Within HSE06, CsBaTiF6 [Imma] is found to have a theoretical band gap of 3.2 eV.
Ga3Nb7 [C2/m, No. 12] was studied in r2SCAN, where its reflectance (450 nm) equals 55 %, its reflectance (550 nm) equals 57 %, its reflectance (633 nm) equals 59 % and its reflectance (650 nm) equals 60 %.
Ca2Sr3Ba4 [C2/m, No. 12] was studied in r2SCAN, where its states at the Fermi level equals 0.61 per eV per atom.
C5H4N2O5Pb [P21/c, No. 14] was studied in r²SCAN+rVV10, where its shear modulus equals 12.8 GPa, its Young's modulus equals 32.8 GPa, its Poisson ratio equals 0.28, its density equals 3.50 g/cm³, its hydrostatic bulk modulus equals 20.5 GPa and its universal anisotropy index equals 2.6.
Pa4H15 [I-43d, No. 220] was studied in r2SCAN, where its site moments (Pa) equals 0.77 μB.
Within HSE06, SmNd2Tl3Se6 [C2/m, No. 12] (remark: 4f levels left out) is found to have a theoretical band gap of 1.6 eV.
SnGe2O4 [P42/mbc, No. 135] was studied in r2SCAN, where its theoretical band gap equals 2.0 eV.
Within r2SCAN, Co2Y3Si7 [Cmmm, No. 65] is found to have a volume of 16 Å³/atom.
Within r2SCAN, CaHfP2O8 [Pnma, No. 62] is found to have an energy above hull of 0.0 meV/atom, a cohesive energy of 6.25 eV/atom, a density of 4.48 g/cm³ and a formation energy with spin-orbit coupling of -3.083 eV/atom.
Within r2SCAN, Pt3TeO8 [P63mc] is found to have a shear modulus of 29.8 GPa, a Young's modulus of 80.2 GPa, a Poisson ratio of 0.35, a density of 9.12 g/cm³, a hydrostatic bulk modulus of 52.2 GPa and a universal anisotropy index of 2.7.
Co6CaSb4 [P-6m2, No. 187] was studied in r2SCAN, where its net spin moment (with spin-orbit coupling) equals 6.54 μB per formula unit.
Pd4TiHf [C2/m, No. 12] was studied in r2SCAN, where its colour CIELAB (L*) equals 73, its colour CIELAB (a*) equals 1, its colour CIELAB (b*) equals -3 and its colour CIELAB (C*) equals 3.
La4ScAg5 [P4/mmm] was studied in r2SCAN, where its plasma frequency equals 4.34 eV, its rms Fermi velocity equals 4.74 ×10⁵ m/s, its resistivity times mean free path equals 13.2 ×10⁻¹⁶ Ω m², its lowest plasma frequency equals 3.28 eV, its highest plasma frequency equals 4.78 eV and its resistivity times mean free path along best axis equals 11.2 ×10⁻¹⁶ Ω m².
Within r²SCAN+rVV10, C6H2N6O2 [P21/c] is found to have an electrons per atom (filled shells, N 2p) of 3.2 and a band centre from the valence band top (filled shells, N 2p) of -4.10 eV.
GaCoCrV [F-43m, No. 216] was studied in r2SCAN, where its colour CIELAB (L*) equals 80, its colour CIELAB (a*) equals -1, its colour CIELAB (b*) equals -4 and its colour CIELAB (C*) equals 4.
HfZnCs2S4 [Fddd, No. 70] was studied in r²SCAN+SOC, where its r2SCAN gap with the coupling equals 3.66 eV.